Calculated properties

bilayer of α-In2Se3 (fourfold side down) on α-In2Se3 (fourfold side up) midway between AcBbA BcCaB and AcBbA CaAbC stacking, at -4% biaxial strain, sites lettered from the bottom, anions in capitals by optB86b-vdW (remark: not checked against measurements; a layer's own planes slip at some shifts, so it may keep its form only by symmetry; sensitive to the choice of valence shells) -> ΔE relative to AcBbA BcCaB stacking 16.12 meV per unit cell, interlayer distance between facing atomic planes 3.207 angstrom